formula & case & method & remark & core-electron binding energy shift ΔCEBE of Zn 2p from the Zn mean in the defect-free film [eV] \\
\hline
InGaZnO₄ in the amorphous phase & Zn atom (neighbours O at 2.02 and 2.09 Å; H at 1.63 and 1.70 Å; nearest metal Ga at 3.08 Å; 1.54 Å from the defect) at an O vacancy holding two H (charge 0; as two H on metals; the missing O was bonded to 1 Ga and 2 Zn; nearest metals Zn at 1.5 Å, Zn at 2.7 Å, Zn at 2.8 Å, Zn at 3.5 Å and Ga at 3.5 Å) & HSE06 ΔSCF on r2SCAN geometries & not checked against measurements; a learned potential made the glass; the structure isn't a minimum in HSE06; includes a lasting rearrangement of the glass & 0.48 \\